AgTiGe, slab cut parallel to the (10$\bar{1}$0) plane, about 12 Å thick (on the ordered crystal's own axes), with Tl for the outermost Ag by PBE → average nearest-neighbor distance ⟨d$_{NN}$⟩ 2.645 Å, vertical distance between the top and bottom atoms 11.23 Å, nearest-neighbor distance between a substituted site and the rest of the film 2.918 Å
rocksalt YS(0 0 1) surface (Fm$\bar{3}$m), 10.9 Å film by r2SCAN → average nearest-neighbor distance ⟨d$_{NN}$⟩ 2.741 Å, z$_{max}$ − z$_{min}$ of the slab's atomic positions 8.761 Å, minimum nearest-neighbour distance 2.699 Å
MoP (P63/mmc), (10-10) surface, 11.1 Å film by PBEsol → average nearest-neighbor distance ⟨d$_{NN}$⟩ 2.388 Å, z$_{max}$ − z$_{min}$ of the slab's atomic positions 10.22 Å, minimum nearest-neighbour distance 2.297 Å
FeTeSe(1 0 0) surface (Pmn2$_1$), 3.7 Å film by PBEsol (remark: doubtful) → average nearest-neighbor distance ⟨d$_{NN}$⟩ 2.289 Å, z$_{max}$ − z$_{min}$ of the slab's atomic positions 2.556 Å, minimum nearest-neighbour distance 2.236 Å
MgZn3O4 (Cm), (010) surface, 4.9 Å film by PBE → average nearest-neighbor distance ⟨d$_{NN}$⟩ 1.920 Å, z$_{max}$ − z$_{min}$ of the slab's atomic positions 3.323 Å, minimum nearest-neighbour distance 1.880 Å
monoclinic CrCl$_3$, 2D sheet, 2 layers by rev-vdW-DF2 → average nearest-neighbor distance ⟨d$_{NN}$⟩ 2.342 Å, vertical distance between the top and bottom atoms 8.447 Å, mean interlayer d-spacing 5.776 Å
CuZnSTe(11$\bar{2}$0) surface (R3m), 3.8 Å film by r2SCAN → average nearest-neighbor distance ⟨d$_{NN}$⟩ 2.254 Å, z$_{max}$ − z$_{min}$ of the slab's atomic positions 2.384 Å, minimum nearest-neighbour distance 2.179 Å
C54 TiSi$_2$(1 0 0) surface (Fddd), 9.5 Å film by PBEsol → average nearest-neighbor distance ⟨d$_{NN}$⟩ 2.469 Å, z$_{max}$ − z$_{min}$ of the slab's atomic positions 8.269 Å, minimum nearest-neighbour distance 2.410 Å